Calculations on sodium mercury zinc bromide (Na₂HgZnBr₆) [R32] with r²SCAN+rVV10 yield an energy above hull of 53 meV/atom, a cohesive energy of 2.49 eV/atom, a density of 4.42 g/cm³ and a formation energy with spin-orbit coupling of -1.132 eV/atom.

Calculations on ZnMn2Cl6 [C2/c] with r²SCAN+U+rVV10 yield a mean spins with what they induce (Mn) of 5 μB.

With r²SCAN, we obtain for ScZr2InB [P4/mmm] a field gradient Vzz (B) of 0.21 ×10²¹ V/m², a field gradient's asymmetry (B) of 0.00, a quadrupole coupling size (B) of 0.209 MHz and a highest NQR line (B) of 0.105 MHz.

Calculations on Zn<sub>3</sub>Au<sub>2</sub>Ba [C2/m] with r²SCAN yield an interband ε2 (3 eV) of 7.4 and an interband ε2 (5 eV) of 4.8.

With r²SCAN, we obtain for Zn<sub>2</sub>Ni<sub>3</sub>La [P6/mmm] (remark: metallic, and in good metals electrons carry most of the heat) a bulk over shear modulus of 2.44, a longitudinal sound speed of 4.80 km/s, a transverse sound speed of 2.47 km/s, a mean sound speed of 2.77 km/s, a Debye temperature of 332 K and a minimum lattice thermal conductivity of 0.88 W/(m K).

Calculations on NbTiLaO<sub>6</sub> [P-31c] with r²SCAN yield a quadrupole coupling size (Ti) of 0.992 MHz, a highest NQR line (Ti) of 0.213 MHz, a field gradient Vzz (Nb) of 1.88 ×10²¹ V/m², a field gradient's asymmetry (Nb) of 0.00, a quadrupole coupling size (Nb) of 14.6 MHz and a highest NQR line (Nb) of 2.43 MHz.

With r²SCAN, we obtain for InIrCa<sub>4</sub> [C2/c] a formation energy of -0.43 eV per atom.

Calculations on CoFeO(BO3) warwickite [Pnma] with r²SCAN+U yield an other spins edge below the valence band top of 0.07 eV and an other spins edge above the conduction band bottom of 2.03 eV.

With r²SCAN+rVV10, we obtain for BiPd<sub>6</sub>Ba<sub>2</sub>Te [C2/m] an electrons per atom (filled shells, Ba 5p) of 6.0, a band centre from the Fermi level (filled shells, Ba 5p) of -13.74 eV, an electrons per atom (filled shells, Pd 4d) of 9.5, a band centre from the Fermi level (filled shells, Pd 4d) of -2.75 eV, an electrons per atom (filled shells, Bi 6s) of 1.6 and a band centre from the Fermi level (filled shells, Bi 6s) of -11.70 eV.

Calculations on MoSe<sub>4</sub>Cl [P-1] with HSE06 yield a calculated least direct gap of 2.13 eV and a calculated band gap with spin-orbit coupling of 1.79 eV.

Calculations on GeS (germanium monosulfide) [Pmma] with r²SCAN+rVV10 yield a colour CIELAB (L*) of 52, a colour CIELAB (a*) of 3, a colour CIELAB (b*) of -1 and a colour CIELAB (C*) of 3.

Calculations on Ti<sub>5</sub>Si<sub>2</sub>P<sub>2</sub> [Cmce] with r²SCAN yield a states at the Fermi level of 0.31 per eV per atom.

With r²SCAN, we obtain for SnF<sub>2</sub> (stannous fluoride) [P4<sub>2</sub>/mnm] a nearest neighbours (Sn–F) of 2.37 Å.

Calculations on BiBa<sub>4</sub>SbN [I4mm] with r²SCAN+rVV10 yield a plasma frequency of 2.27 eV, a rms Fermi velocity of 4.04 ×10⁵ m/s, a resistivity times mean free path of 44.5 ×10⁻¹⁶ Ω m², a lowest plasma frequency of 0.70 eV, a highest plasma frequency of 2.73 eV and a resistivity times mean free path along best axis of 31.5 ×10⁻¹⁶ Ω m².

With r²SCAN, we obtain for NiZrSc<sub>4</sub> [P4/mmm] a nearest neighbours (Sc–Ni) of 2.71 Å, a nearest neighbours (Sc–Sc) of 3.05 Å and a nearest neighbours (Zr–Zr) of 3.17 Å.

With r²SCAN+U, we obtain for Li<sub>4</sub>Co<sub>3</sub>VP<sub>4</sub>O<sub>16</sub> [Pm] a site moments (V) of -2.27 μB.

With r²SCAN+U, we obtain for CoBaSbO<sub>5</sub> [C2/c] a mean Bader basin volume (Ba) of 22.8 Å³, a mean Bader basin volume (Co) of 10.2 Å³, a mean Bader basin volume (Sb) of 9.0 Å³ and a mean Bader basin volume (O) of 14.4 Å³.

Calculations on RbK2RuO4 [I-4] with HSE06 yield a calculated least direct gap of 2.35 eV.

With r²SCAN+rVV10, we obtain for InSc<sub>2</sub>Rb<sub>3</sub>S<sub>6</sub> [C2/m] an electron mass (along a) of 0.59 m_e and an electron mass (along b) of 0.59 m_e.

Calculations on Ag<sub>4</sub>CuCa<sub>5</sub> [P4/mmm] with r²SCAN yield a nearest neighbours (Ca–Cu) of 3.10 Å and a nearest neighbours (Ca–Ag) of 3.18 Å.

With r²SCAN+rVV10, we obtain for Pu<sub>3</sub>ScTl<sub>3</sub>S<sub>8</sub> [R-3m] a states at the Fermi level of 0.52 per eV per atom.

With r²SCAN, we obtain for Ni<sub>4</sub>La<sub>2</sub>SbP<sub>3</sub> [P-4m2] an elastic constant (C11) of 182 GPa, an elastic constant (C12) of 100 GPa, an elastic constant (C13) of 101 GPa, an elastic constant (C33) of 202 GPa, an elastic constant (C44) of 70.2 GPa and an elastic constant (C66) of 56.8 GPa.

Calculations on LiV2B6 [P6/mmm] with r²SCAN yield a resistivity times mean free path along worst axis of 23.0 ×10⁻¹⁶ Ω m².

Calculations on ZnIr<sub>2</sub>Ti<sub>3</sub> [P-3m1] with r²SCAN yield a states at Fermi level with spin-orbit coupling of 0.84 per eV per atom and a cohesive energy with spin-orbit coupling of 5.39 eV/atom.